DFT results

monoclinic Ra2YBiO6 (C2/m) / PBEsol / ε_∞ (isotropic average): 4.922 / mean long-wavelength refractive index: 2.219
monoclinic Zn3PdAg (C2/c), at p = 2.5 GPa / PET-OMAD-S (machine-learned potential) / volume: 14.1 Å^3/atom
tetragonal LiNaAlGaS4 (I-4) / PET-OMat-S (machine-learned potential) / formation enthalpy: -1.11 eV per atom
tetragonal ScInN2 (I41/amd), at p = 2.5 GPa / PBEsol / theoretical minimum direct band gap: 1.833 eV
tetragonal Ga2Se3 (I41md) / r2SCAN (remark: without LO-TO splitting) / highest-frequency Γ mode without LO–TO splitting: 304 1/cm
hexagonal CsBrF2 (P63/mmc) / r2SCAN / volume: 31.1 Å^3/atom
Zr2S2SeTe (P3m1) / r2SCAN+rVV10 / DOS within ~0.2 eV of E_F: 0.224 states/eV per atom
BeO (P42/mnm) / LDA / theoretical minimum direct band gap: 7.472 eV; vs experiment: BeO (P63mc): band gap = 10.5 eV
NbWAsP (Imm2) / PBEsol / room-temperature resistivity: 19.6 μΩ-cm
tetragonal RbNaLi2Se2 (P4mm) / PBEsol / elastic tensor component C13: 15.77 GPa / elastic tensor component C33: 27.48 GPa / elastic tensor component C44: 8.77 GPa / Voigt-Reuss-Hill Poisson ratio ν_VRH: 0.268 / v_L (polycrystal): 3.487 km/s / polycrystalline transverse sound velocity: 1.962 km/s
tetragonal SrRu2As2 (I4/mmm) / r2SCAN (remark: without LO-TO splitting) / highest-frequency Γ mode without LO–TO splitting: 279 1/cm
Pb2Cd2SeTe3 (Pm) / r2SCAN+rVV10 / volume: 34.0 Å^3/atom
orthorhombic Ag2ZnSiS2Se2 (Fmm2) / r2SCAN / volume: 22.4 Å^3/atom
monoclinic FrAgF5 (C2/m) / r2SCAN+D3(BJ) / DOS within ~0.2 eV of E_F: 0.074 states/eV per atom
rhombohedral BSiPN4 (R3) / PBEsol+D3(BJ) / ε_∞ (isotropic average): 3.788 / mean long-wavelength refractive index: 1.946 / birefringence Δn (n_e − n_o): -0.016
monoclinic PbSbO2F (P21/m) / HSE06 / theoretical band gap E_g: 3.57 eV